Within r²SCAN+rVV10, PdPt3S8 (R-3m) is found to have a B$_{0}$ of 47 GPa.
Within r²SCAN, Hf$_{3}$IrAl$_{3}$Ge$_{2}$ (P$\bar{6}$2m) (remark: metallic, and in good metals electrons carry most of the heat) is found to have a K/μ of 2.49, a longitudinal speed of sound of 4.56 km/s, a v$_{t}$ of 2.33 km/s, a v$_{m}$ of 2.61 km/s, a T$_{D}$ of 302 K and a lower limit of lattice thermal conductivity of 0.78 W/m·K.
Within r²SCAN, La$_{5}$Ga$_{2}$Ge (I4/mcm) is found to have a ρλ along the worst axis of 41.4 ×10⁻¹⁶ Ω m² and a current spin polarization of -10 %.
Within r²SCAN, Ti$_{3}$Nb$_{2}$Mn$_{3}$ (Immm) is found to have a crystal density of 6.66 g/cc.
Within r²SCAN, YZr3Zn4 (R-3m) is found to have a B$_{0}$ of 98 GPa.
F₆RuTl₂ (C2/m) was studied in r²SCAN, where its energy above the ground-state hull equals 0.0 meV atom⁻¹, its cohesive energy (E$_{coh}$) equals 3.82 eV atom⁻¹, its crystal density equals 7.07 g/cc and its ΔE$_{f}$ with SOC equals -2.024 eV atom⁻¹.
Within r²SCAN+rVV10, K$_{3}$LiPa$_{2}$S$_{6}$ (C2/m) is found to have an electron DOS effective mass of 7.5 m0, a N$_{C}$ (300 K) of 5.1e+20 cm^-3, an energy of the next same-spin conduction band above the lowest conduction band of 0.01 eV, a hole DOS mass m$_{dh}$ of 29 m0, a valence-band effective DOS at 300 K of 3.9e+21 cm^-3 and a ΔE to next VB (same spin) of 2.40 eV.
Within r²SCAN, Na$_{2}$In$_{2}$ZrS$_{6}$ (C2/m) is found to have a m*$_{h}$,b of 0.63 m0, a valence-band hole effective mass at an angle of 14° to the reciprocal axis a* of 2.3 m0 and a hole effective mass at 14° from the c axis of 5.0 m0.
HfGeTe$_{3}$ (Pnma) was studied in r²SCAN+rVV10, where its 11 component of the elastic stiffness tensor in Voigt notation equals 33.3 GPa, its 12 component of the elastic stiffness tensor in Voigt notation equals 16.6 GPa, its 13 component of the elastic stiffness tensor in Voigt notation equals 14.1 GPa, its 22 component of the elastic stiffness tensor in Voigt notation equals 72.9 GPa, its 23 component of the elastic stiffness tensor in Voigt notation equals 10.8 GPa and its 33 component of the elastic stiffness tensor in Voigt notation equals 26.3 GPa.
AuSiAs (C2) was studied in r²SCAN, where its average Bader volume per Au atom equals 25.6 Å³, its average Bader volume per Si atom equals 14.5 Å³ and its average Bader volume per As atom equals 21.9 Å³.
Within r²SCAN, SrCu$_{2}$GeSe$_{4}$ (I222) is found to have a computed lowest direct bandgap of 0.10 eV.
BaMg3Cu (Pm-3m) was studied in r²SCAN, where its spectral position of the reflectivity minimum equals 510 nm and its dip reflectance equals 53 %.
Na2Y2B2TeO10 (P21/c) was studied in HSE06, where its computed lowest direct bandgap equals 5.07 eV, its computed electronic band gap E$_{g}$ with SOC included equals 5.04 eV and its computed minimum vertical band gap in the presence of SOC equals 5.08 eV.
Within r²SCAN, ScZr5 (Amm2) (remark: metallic, and in good metals electrons carry most of the heat) is found to have a K/μ of 1.99, a longitudinal speed of sound of 4.98 km/s, a v$_{t}$ of 2.73 km/s, a v$_{m}$ of 3.04 km/s, a T$_{D}$ of 316 K and a lower limit of lattice thermal conductivity of 0.71 W/m·K.
Within r²SCAN+rVV10, La$_{8}$P$_{3}$OSe$_{4}$ (R$\bar{3}$m) is found to have a ρλ along the worst axis of 33.8 ×10⁻¹⁶ Ω m².
Within r²SCAN, BaCa$_{2}$Mg$_{9}$ (R$\bar{3}$m) is found to have a barium 5d density of states at the Fermi energy per eV per barium atom of 1.15 and a calcium 3d density of states at the Fermi energy per eV per calcium atom of 0.91.